Q: What does DD-RSH-CAM give for a boron-on-nitrogen substitution (B_N) in beta-Si3N4 (2c site, 3-fold coordinated by silicon, average site–Si distance 1.73 Å)?
A: The nearest-neighbour B–N distance, charge state +2 is 1.58 angstrom, the Δr(B) from the lattice site, q = +2 is 0.87 angstrom, the nearest-neighbour B–N distance, charge state +1 is 1.67 angstrom, the Δr(B) from the lattice site, q = +1 is 0.76 angstrom, the nearest-neighbour B–N distance, charge state 0 is 1.76 angstrom and the Δr(B) from the lattice site, q = 0 is 0.66 angstrom.

Task: estimate the DD-RSH-CAM result for a boron-on-nitrogen substitution (B_N) in 2H-AlN (remark: this charge state isn't settled).
Answer: nearest-neighbour B–N distance, charge state +4 1.47 angstrom, Δr(B) from the lattice site, q = +4 1.87 angstrom, nearest-neighbour B–N distance, charge state +3 1.55 angstrom, Δr(B) from the lattice site, q = +3 1.87 angstrom, nearest-neighbour B–Al distance, charge state +1 2.13 angstrom and Δr(B) from the lattice site, q = +1 0.03 angstrom